{"formula": "B₄MnNb₅Ru₁₀", "sg": "#83", "xc": "r²SCAN", "magnetization [T]": 0.14, "DOS spin polarization at E_F [%]": 34}
{"formula": "CCaRh₃", "sg": "#221", "xc": "r²SCAN", "magnetization [T]": 0.062, "DOS spin polarization at E_F [%]": -2}